Relaxed structures from a DFT study of Ta on Si's site at the 90° Shockley partial in Si (Fd-3m)

They can include metastable forms and reference structures, such as a clean host or a free molecule. Learned potentials proposed many of the starting structures, and made any amorphous part.

The defect in the dipole's cell (Si575Ta, charge -1), relaxed in r2SCAN:
576
Lattice="18.8602 -18.9094 0.0129 21.0645 18.9094 -0.0214 0 0 15.3992" pbc="T T T"
Si 19.631 -16.15 0.016
Si 21.82 -15.347 0.019
Si 15.05 -13.021 0.01
Si 21.735 -12.989 0.014
Si 17.275 -12.216 0.015
Si 23.92 -12.157 0.014
Si 10.542 -9.873 0.017
Si 17.258 -9.848 0.013
Si 23.903 -9.815 0.011
Si 19.486 -9.056 0.013
Si 19.527 -6.695 0.014
Si 26.143 -6.689 0.004
Si 8.26 -5.882 0.01
Si 15.073 -5.902 0.008
Si 21.757 -5.899 0.012
Si 28.356 -5.927 0.025
Si 28.42 -3.584 0.042
Si 15.176 -3.535 0.008
Si 21.874 -3.542 0.014
Si 3.678 -2.754 0.017
Si 17.452 -2.762 0.01
Si 30.606 -2.786 0.048
Si 24.108 -2.742 0.006
Si 17.748 -0.413 0.018
Si 24.384 -0.391 0.01
Si 1.078 0.397 0.026
Si 19.988 0.394 0.006
Si 20.259 2.744 0.013
Si 26.964 2.713 0.012
Si 33.968 2.652 0
Si 7.335 2.792 0.003
Si 13.742 2.889 0.019
Si 22.506 3.544 0.017
Si 36.181 3.518 -0.005
Si 15.953 3.596 0.01
Si 29.333 5.841 0.035
Si 16.016 5.931 0.008
Si 22.614 5.903 0.009
Si 31.59 6.631 0.002
Si 18.226 6.704 0.004
Si 24.856 6.685 0.016
Si 18.249 9.049 0.001
Si 24.889 9.051 0.005
Si 13.852 9.816 0.018
Si 20.455 9.848 -0.003
Si 27.124 9.836 0.014
Si 13.832 12.147 0.04
Si 20.422 12.203 -0.009
Si 27.102 12.21 0
Si 22.629 12.997 -0.008
Si 22.535 15.355 -0.013
Si 3.343 -0.395 0.08
Si 7.626 0.428 0.073
Si 29.268 3.45 0.054
Si 13.349 0.607 0.268
Si 31.193 -0.554 0.735
Si 11.135 0.614 1.26
Si 33.381 -0.616 1.717
Si 11.724 -3.427 1.808
Si 10.575 2.865 1.762
Si 16.303 -16.155 1.929
Si 18.507 -15.352 1.939
Si 18.414 -12.994 1.936
Si 25.022 -12.956 1.924
Si 13.886 -12.266 1.935
Si 20.622 -12.2 1.937
Si 13.89 -9.872 1.929
Si 20.598 -9.844 1.935
Si 27.19 -9.815 1.907
Si 16.131 -9.069 1.94
Si 29.409 -9.094 1.925
Si 9.428 -9.041 1.943
Si 22.806 -9.041 1.937
Si 29.411 -6.774 1.932
Si 16.171 -6.692 1.943
Si 22.842 -6.69 1.937
Si 9.436 -6.636 1.931
Si 18.42 -5.911 1.941
Si 25.057 -5.904 1.929
Si 11.69 -5.826 1.871
Si 25.153 -3.552 1.934
Si 4.834 -3.529 1.946
Si 18.53 -3.548 1.946
Si 33.772 -2.908 1.918
Si 20.783 -2.753 1.938
Si 14.063 -2.706 1.913
Si 21.023 -0.398 1.947
Si 27.585 -0.413 1.929
Si 23.275 0.401 1.923
Si 37.678 0.393 1.879
Si 16.968 2.744 1.938
Si 23.599 2.749 1.944
Si 4.069 2.763 1.933
Si 32.71 3.365 1.921
Si 19.192 3.54 1.94
Si 6.221 3.61 1.906
Si 12.709 3.726 1.924
Si 32.709 5.785 1.919
Si 19.297 5.895 1.931
Si 25.972 5.885 1.942
Si 12.733 6.033 1.93
Si 14.95 6.728 1.933
Si 21.519 6.697 1.932
Si 8.34 6.771 1.863
Si 28.259 9.043 1.942
Si 14.957 9.054 1.935
Si 21.555 9.056 1.925
Si 17.156 9.838 1.925
Si 23.778 9.851 1.927
Si 17.122 12.18 1.917
Si 23.755 12.215 1.921
Si 19.31 12.988 1.915
Si 25.978 13.015 1.924
Si 19.213 15.34 1.902
Si 21.396 16.146 1.908
Si 21.06 18.503 1.909
Si 31.593 -5.98 1.983
Si 31.576 -3.64 2.009
Si 27.367 -2.774 1.957
Si 7.059 -2.704 1.956
Si 14.532 -0.377 2.014
Si 4.474 0.417 2
Si 16.753 0.391 1.967
Si 30.356 2.634 2.018
Si 25.885 3.513 1.951
Si 28.233 6.648 1.968
Si 6.787 -0.338 2.108
Si 29.79 0.322 2.35
Si 11.236 -0.343 3.469
Si 34.31 0.34 3.684
Si 9.463 3.683 3.697
Si 26.091 -9.067 3.841
Si 12.776 -9.036 3.847
Si 12.796 -6.635 3.826
Si 10.663 -2.65 3.757
Si 36.598 -0.416 3.785
Si 1.083 0.403 3.837
Si 26.517 0.366 3.836
Si 33.982 2.7 3.819
Si 13.683 2.778 3.831
Si 36.203 3.528 3.83
Si 9.447 6.008 3.765
Si 18.241 9.028 3.844
Si 20.446 9.837 3.848
Si 20.416 12.193 3.839
Si 27.144 12.263 3.847
Si 22.62 12.99 3.842
Si 22.521 15.347 3.833
Si 18.116 16.142 3.828
Si 19.634 -16.147 3.865
Si 21.822 -15.343 3.869
Si 15.06 -13.015 3.856
Si 21.728 -12.993 3.863
Si 17.283 -12.217 3.861
Si 23.921 -12.194 3.859
Si 10.546 -9.874 3.862
Si 17.263 -9.851 3.86
Si 23.891 -9.85 3.858
Si 19.489 -9.062 3.861
Si 19.528 -6.702 3.862
Si 26.099 -6.739 3.853
Si 28.313 -6.033 3.851
Si 15.059 -5.875 3.867
Si 21.752 -5.904 3.861
Si 8.323 -5.8 3.864
Si 28.337 -3.725 3.861
Si 34.83 -3.628 3.865
Si 15.136 -3.498 3.875
Si 21.86 -3.549 3.862
Si 8.312 -3.385 3.855
Si 3.655 -2.759 3.859
Si 24.086 -2.756 3.859
Si 17.431 -2.749 3.874
Si 3.321 -0.401 3.865
Si 17.716 -0.399 3.937
Si 24.296 -0.401 3.859
Si 13.435 0.42 3.908
Si 19.979 0.395 3.9
Si 20.263 2.746 3.868
Si 26.976 2.701 3.894
Si 7.289 2.894 3.858
Si 15.903 3.538 3.858
Si 22.508 3.547 3.865
Si 29.347 5.826 3.912
Si 15.996 5.886 3.851
Si 22.62 5.91 3.858
Si 31.602 6.63 3.852
Si 18.209 6.678 3.853
Si 24.863 6.699 3.858
Si 11.641 6.769 3.852
Si 11.641 9.088 3.855
Si 24.904 9.072 3.852
Si 13.857 9.818 3.857
Si 27.144 9.874 3.856
Si 13.842 12.145 3.87
Si 16.029 12.942 3.852
Si 30.472 -2.859 3.971
Si 29.313 3.426 3.968
Si 7.698 0.604 4.125
Si 29.885 -0.623 4.537
Si 9.903 0.606 5.126
Si 27.698 -0.609 5.59
Si 10.44 2.85 5.63
Si 11.715 -3.436 5.742
Si 33.451 -0.433 5.694
Si 37.705 0.395 5.713
Si 8.352 6.748 5.716
Si 21.105 18.511 5.748
Si 16.292 -16.157 5.784
Si 18.499 -15.358 5.792
Si 18.408 -13 5.79
Si 25.018 -12.944 5.798
Si 13.938 -12.21 5.782
Si 20.617 -12.209 5.79
Si 20.588 -9.853 5.789
Si 13.916 -9.834 5.771
Si 27.195 -9.828 5.761
Si 16.152 -9.051 5.784
Si 22.796 -9.059 5.783
Si 29.401 -9.067 5.79
Si 9.429 -9.046 5.788
Si 16.187 -6.684 5.782
Si 22.823 -6.713 5.788
Si 29.403 -6.745 5.794
Si 9.436 -6.644 5.786
Si 31.612 -6.014 5.809
Si 18.433 -5.908 5.787
Si 25.034 -5.941 5.781
Si 11.685 -5.833 5.765
Si 31.59 -3.691 5.831
Si 25.099 -3.606 5.789
Si 4.815 -3.54 5.777
Si 18.544 -3.549 5.789
Si 27.309 -2.897 5.775
Si 20.795 -2.752 5.792
Si 33.716 -2.802 5.76
Si 7.027 -2.704 5.771
Si 14.026 -2.7 5.824
Si 21.067 -0.402 5.81
Si 4.304 0.408 5.822
Si 23.303 0.405 5.804
Si 16.952 2.741 5.791
Si 4.069 2.773 5.784
Si 23.594 2.755 5.793
Si 19.184 3.533 5.789
Si 25.867 3.532 5.794
Si 32.856 3.503 5.781
Si 6.227 3.63 5.802
Si 12.654 3.579 5.757
Si 12.7 5.924 5.763
Si 19.292 5.891 5.781
Si 25.966 5.899 5.787
Si 32.781 5.878 5.772
Si 14.918 6.675 5.77
Si 21.516 6.691 5.781
Si 28.221 6.676 5.802
Si 14.946 9.009 5.766
Si 21.552 9.051 5.774
Si 28.253 9.06 5.783
Si 17.15 9.803 5.769
Si 23.774 9.844 5.775
Si 17.132 12.143 5.759
Si 23.747 12.208 5.767
Si 19.312 12.984 5.762
Si 25.967 13.008 5.766
Si 19.228 15.341 5.751
Si 21.411 16.148 5.76
Si 6.517 -0.371 5.884
Si 16.596 0.399 5.865
Si 30.631 2.682 5.869
Si 14.27 -0.339 5.957
Si 31.269 0.374 6.09
Si 9.81 -0.373 7.312
Si 10.411 -2.68 7.598
Si 26.771 0.341 7.604
Si 34.504 0.353 7.622
Si 9.459 3.674 7.59
Si 9.437 5.997 7.643
Si 19.628 -16.151 7.722
Si 21.818 -15.349 7.722
Si 15.065 -13.004 7.715
Si 21.732 -12.991 7.717
Si 17.287 -12.207 7.718
Si 23.918 -12.161 7.715
Si 10.549 -9.864 7.715
Si 17.264 -9.84 7.715
Si 23.9 -9.819 7.712
Si 12.787 -9.054 7.699
Si 19.49 -9.053 7.716
Si 26.107 -9.037 7.688
Si 12.82 -6.668 7.677
Si 19.529 -6.692 7.718
Si 26.135 -6.697 7.704
Si 8.26 -5.879 7.708
Si 15.078 -5.898 7.71
Si 21.758 -5.899 7.717
Si 28.349 -5.938 7.72
Si 28.401 -3.595 7.726
Si 34.834 -3.644 7.653
Si 8.186 -3.506 7.698
Si 15.18 -3.532 7.712
Si 21.871 -3.54 7.722
Si 3.678 -2.752 7.72
Si 17.457 -2.759 7.717
Si 24.107 -2.747 7.717
Si 17.76 -0.411 7.732
Si 24.458 -0.402 7.673
Si 36.718 -0.415 7.664
Si 1.069 0.396 7.741
Si 20.007 0.392 7.729
Si 20.261 2.743 7.716
Si 27.018 2.704 7.681
Si 34.006 2.694 7.713
Si 7.333 2.791 7.703
Si 13.739 2.889 7.72
Si 29.328 3.446 7.725
Si 22.507 3.542 7.719
Si 36.215 3.539 7.705
Si 15.949 3.598 7.71
Si 29.355 5.843 7.707
Si 16.013 5.932 7.705
Si 22.613 5.902 7.709
Si 31.607 6.644 7.696
Si 11.641 6.739 7.683
Si 18.224 6.702 7.704
Si 24.854 6.685 7.711
Si 18.25 9.046 7.7
Si 11.642 9.062 7.689
Si 24.888 9.053 7.703
Si 13.865 9.777 7.69
Si 20.454 9.849 7.698
Si 27.118 9.851 7.702
Si 13.859 12.094 7.69
Si 20.422 12.205 7.692
Si 27.098 12.221 7.694
Si 16.034 12.927 7.67
Si 22.629 13 7.694
Si 22.536 15.358 7.691
Si 18.122 16.13 7.671
Si 30.621 -2.885 7.792
Si 3.338 -0.394 7.787
Si 7.623 0.428 7.772
Si 13.346 0.607 7.969
Si 31.172 -0.629 8.22
Si 11.131 0.614 8.959
Si 33.31 -0.63 9.381
Si 11.724 -3.424 9.508
Si 10.573 2.865 9.462
Si 16.303 -16.159 9.649
Si 18.506 -15.352 9.648
Si 18.414 -12.994 9.642
Si 25.02 -12.958 9.626
Si 13.891 -12.261 9.639
Si 20.623 -12.199 9.64
Si 13.894 -9.867 9.631
Si 20.6 -9.842 9.638
Si 27.186 -9.82 9.61
Si 16.135 -9.065 9.642
Si 29.4 -9.095 9.629
Si 9.43 -9.036 9.64
Si 22.81 -9.037 9.639
Si 29.404 -6.774 9.635
Si 16.176 -6.688 9.646
Si 22.85 -6.686 9.64
Si 9.437 -6.633 9.629
Si 31.632 -6.127 9.644
Si 18.426 -5.907 9.646
Si 25.067 -5.897 9.633
Si 11.691 -5.823 9.57
Si 31.662 -3.838 9.632
Si 4.832 -3.53 9.648
Si 25.171 -3.544 9.643
Si 33.78 -2.919 9.592
Si 14.063 -2.704 9.613
Si 20.797 -2.749 9.65
Si 27.637 -0.42 9.646
Si 23.391 0.389 9.634
Si 37.668 0.387 9.638
Si 23.622 2.744 9.631
Si 4.068 2.762 9.636
Si 16.965 2.751 9.64
Si 32.727 3.378 9.63
Si 19.192 3.542 9.64
Si 25.905 3.498 9.627
Si 6.22 3.608 9.608
Si 12.707 3.726 9.624
Si 32.716 5.796 9.62
Si 19.295 5.896 9.631
Si 25.981 5.878 9.625
Si 12.732 6.033 9.63
Si 14.95 6.726 9.631
Si 21.518 6.698 9.632
Si 28.229 6.676 9.626
Si 8.337 6.767 9.565
Si 14.958 9.05 9.632
Si 21.553 9.057 9.625
Si 28.256 9.062 9.62
Si 17.155 9.836 9.621
Si 23.777 9.851 9.626
Si 17.122 12.177 9.614
Si 23.753 12.215 9.622
Si 19.309 12.987 9.616
Si 25.977 13.014 9.625
Si 19.211 15.338 9.608
Si 21.394 16.145 9.614
Si 21.054 18.501 9.635
Si 18.54 -3.543 9.653
Si 27.394 -2.773 9.657
Si 7.057 -2.704 9.657
Si 14.532 -0.376 9.714
Si 21.097 -0.399 9.652
Si 4.473 0.416 9.704
Si 16.75 0.396 9.67
Si 30.38 2.665 9.7
Si 6.787 -0.338 9.809
Si 29.847 0.348 9.81
Si 11.234 -0.343 11.167
Si 9.463 3.682 11.398
Si 12.776 -9.033 11.547
Si 26.105 -9.044 11.543
Si 12.797 -6.633 11.526
Si 30.654 -3.019 11.545
Si 10.662 -2.65 11.456
Si 36.504 -0.429 11.513
Si 34.137 0.256 11.48
Si 1.089 0.403 11.549
Si 33.936 2.645 11.54
Si 13.683 2.779 11.53
Si 36.166 3.499 11.54
Si 9.447 6.006 11.466
Si 31.599 6.637 11.549
Si 24.87 6.691 11.548
Si 18.238 9.032 11.546
Si 24.906 9.066 11.546
Si 20.444 9.837 11.549
Si 20.412 12.193 11.543
Si 27.145 12.258 11.545
Si 16.025 12.938 11.546
Si 22.618 12.987 11.544
Si 22.517 15.343 11.538
Si 18.105 16.142 11.531
Si 19.638 -16.146 11.571
Si 21.825 -15.339 11.572
Si 15.044 -13.037 11.561
Si 21.734 -12.986 11.565
Si 17.271 -12.227 11.564
Si 23.927 -12.183 11.56
Si 10.547 -9.869 11.562
Si 17.261 -9.858 11.562
Si 23.903 -9.835 11.56
Si 19.489 -9.062 11.562
Si 19.537 -6.699 11.564
Si 26.129 -6.707 11.556
Si 28.342 -5.968 11.559
Si 15.059 -5.873 11.567
Si 21.765 -5.895 11.565
Si 8.323 -5.802 11.564
Si 28.415 -3.636 11.572
Si 34.824 -3.634 11.56
Si 15.136 -3.496 11.574
Si 21.889 -3.538 11.569
Si 8.312 -3.387 11.555
Si 3.652 -2.763 11.563
Si 17.431 -2.746 11.574
Si 24.125 -2.736 11.572
Si 3.324 -0.404 11.571
Si 17.729 -0.397 11.629
Si 24.437 -0.388 11.596
Si 13.431 0.422 11.606
Si 20.001 0.394 11.586
Si 20.272 2.746 11.562
Si 26.978 2.719 11.586
Si 7.29 2.892 11.559
Si 15.901 3.546 11.561
Si 22.521 3.542 11.555
Si 29.258 3.526 11.589
Si 15.992 5.897 11.558
Si 22.625 5.906 11.551
Si 29.327 5.893 11.567
Si 18.207 6.682 11.554
Si 11.64 6.769 11.552
Si 11.639 9.088 11.556
Si 13.863 9.796 11.566
Si 27.146 9.868 11.552
Si 13.851 12.113 11.585
Si 30.659 -0.724 11.714
Si 26.718 0.358 11.655
Si 7.701 0.603 11.825
Si 9.905 0.606 12.827
Si 10.442 2.85 13.33
Si 11.714 -3.437 13.441
Si 33.049 -0.536 13.441
Si 37.676 0.381 13.406
Si 8.353 6.748 13.415
Si 21.088 18.508 13.446
Si 16.28 -16.169 13.484
Si 18.49 -15.362 13.491
Si 18.407 -13.001 13.49
Si 25.02 -12.943 13.498
Si 13.912 -12.231 13.482
Si 20.618 -12.203 13.49
Si 13.905 -9.848 13.47
Si 20.598 -9.844 13.489
Si 27.195 -9.828 13.461
Si 16.143 -9.06 13.483
Si 29.398 -9.065 13.488
Si 9.427 -9.048 13.489
Si 22.81 -9.039 13.483
Si 16.184 -6.69 13.481
Si 22.854 -6.685 13.488
Si 29.4 -6.743 13.497
Si 9.434 -6.647 13.486
Si 31.609 -6.032 13.522
Si 18.43 -5.911 13.485
Si 25.072 -5.89 13.482
Si 11.683 -5.834 13.465
Si 31.618 -3.719 13.544
Si 18.545 -3.551 13.485
Si 4.817 -3.547 13.478
Si 25.193 -3.54 13.489
Si 20.797 -2.751 13.487
Si 27.42 -2.765 13.501
Si 33.729 -2.817 13.465
Si 7.027 -2.707 13.471
Si 14.023 -2.699 13.522
Si 27.963 -0.464 13.544
Si 21.078 -0.401 13.497
Si 4.313 0.409 13.521
Si 23.318 0.403 13.49
Si 16.954 2.743 13.488
Si 4.073 2.773 13.483
Si 23.596 2.755 13.49
Si 30.479 2.808 13.484
Si 19.188 3.534 13.483
Si 25.863 3.539 13.495
Si 32.796 3.455 13.483
Si 6.23 3.631 13.502
Si 12.655 3.58 13.457
Si 32.75 5.846 13.476
Si 12.701 5.925 13.463
Si 19.294 5.893 13.478
Si 25.963 5.903 13.485
Si 14.915 6.686 13.483
Si 21.521 6.688 13.477
Si 28.218 6.672 13.505
Si 14.939 9.023 13.492
Si 21.554 9.049 13.472
Si 28.253 9.056 13.486
Si 17.146 9.808 13.471
Si 23.778 9.838 13.473
Si 17.122 12.148 13.463
Si 23.749 12.202 13.466
Si 19.305 12.984 13.465
Si 25.97 12.999 13.468
Si 19.212 15.34 13.457
Si 21.399 16.146 13.462
Si 6.523 -0.373 13.584
Si 16.593 0.401 13.552
Si 14.269 -0.338 13.651
Ta 30.511 0.318 13.855
Si 9.812 -0.374 15.013
Si 34.394 0.303 15.231
Si 10.411 -2.682 15.298
Si 36.647 -0.418 15.333
Si 26.656 0.361 15.341
Si 9.461 3.675 15.29
Si 9.439 5.999 15.342
Si 12.78 -9.061 15.397
Si 26.11 -9.03 15.386
Si 12.816 -6.673 15.376
Si 34.818 -3.649 15.369
Si 8.187 -3.509 15.398
Si 11.644 6.74 15.382
Si 11.643 9.063 15.386
Si 16.025 12.93 15.379
Si 18.104 16.135 15.377
